Computed values

| Crystal | Symmetry | Case | Method | Remark | Formation enthalpy [eV] |
|---|---|---|---|---|---|
| ordered Ba$_{0.75}$Sr$_{0.25}$Mg$_{2}$ | R3m | neutral native magnesium interstitial (Mg$_{i}$), 48-atom cell, from the pure elements | WC | doubtful: it includes the strain energy of another functional's geometry | 1.6 |
| Cd5 Hg2 Te7 | Cm | neutral vacant mercury site (Va$_{Hg}$) (site 1 of 2), 42-atom cell, from the pure elements | HSE06 hybrid DFT | doubtful: it includes the strain energy of another functional's geometry | 2.6 |